Calculated properties

OsF7 (P-1) by r2SCAN+rVV10 -> atomic volume 12.8 Å³ per atom
Al4Pt2La3 (C2/m, #12) by r2SCAN -> aluminum 3p occupation number per atom 2.1, Al 3p-band center vs. E_F (occupied states) -2.38 eV
CaCu6As2 (P4/mmm) by r2SCAN -> atomic volume 15.2 Å³ per atom
RuLa2 (C2/m, #12) by r2SCAN+rVV10 -> La-5d N(E_F) per eV per La atom 0.62, La-4f N(E_F) per eV per La atom 0.055, Ru-4d N(E_F) per eV per Ru atom 0.26
AlGaIr2Fe2Zr2 (P-4m2, #115) by r2SCAN -> first-neighbor distance r(Ir–Al) 2.69 Å, first-neighbor distance r(Zr–Ir) 2.69 Å, first-neighbor distance r(Zr–Fe) 2.71 Å, first-neighbor distance r(Fe–Ga) 2.72 Å
Zn9Ni2Y (I41/amd, #141) by r2SCAN -> volume-normalised absorption cross-section of a small spherical particle in water over 400–700 nm 14 μm²/μm³, volume-normalised absorption cross-section of a small spherical particle in water over 700–1350 nm 4.8 μm²/μm³
SnIn5Mg6 (Immm, #71) by r2SCAN -> N(E_F) 0.37 per eV per atom
Ag2LiIBr6 (P1, #1) by r2SCAN+rVV10 -> energy separation between the two highest valence bands 0.36 eV
SnCoTiLi (F-43m, #216) by r2SCAN -> electron density-of-states effective mass 8.7 m_e, N_C (300 K) 6.5e+20 cm^-3, CB1–CB2 separation 0.29 eV, effective mass of a hole (m*_h) 1.4 m_e, valence-band density-of-states effective mass 6.1 m_e, effective density of states in the valence band at room temperature 3.8e+20 cm^-3
Ni2LuSi2 (I4/mmm, #139) by r2SCAN -> real relative permittivity (n² − k²) at 633 nm -2.5, absorptive part ε_2 of the complex permittivity for 633 nm light 10
AlRu4Sc5 (P4/mmm, #123) by r2SCAN -> volume-normalised absorption cross-section of a small spherical particle in water over 400–700 nm 13 μm²/μm³, volume-normalised absorption cross-section of a small spherical particle in water over 700–1350 nm 9.8 μm²/μm³
Al2Zn15Zr2 (R-3m, #166) by r2SCAN -> reflectance (λ = 450 nm) 60 %, reflectance (λ = 550 nm) 57 %, reflectance (λ = 633 nm) 58 %, reflectance (λ = 650 nm) 58 %
Rh4ZrHfMg2 (P4/mmm, #123) by r2SCAN -> density of states at the Fermi level with spin-orbit coupling 0.21 per eV per atom, binding energy per atom relative to free atoms (SOC included) 5.38 eV atom⁻¹
Ga3RhNi2Ti3 (P-62m, #189) by r2SCAN -> volume-normalised absorption cross-section of a small spherical particle in water over 400–700 nm 11 μm²/μm³, volume-normalised absorption cross-section of a small spherical particle in water over 700–1350 nm 3.7 μm²/μm³
LiUO2(AsO4)·4H2O (P4/n, #85) by r2SCAN -> r²SCAN energy gap without spin-orbit interaction 2.95 eV
Pd2PrSi2 (I4/mmm, #139) by r2SCAN -> lightness (L*) 75, CIE a* 1, b* (CIELAB color) 15, C* (CIELAB color) 15